{"formula": "La2Ir3CuAl4", "sg": "C222", "xc": "HISS", "density of states within about 0.4 eV of the Fermi level [states/eV per atom]": 0.528}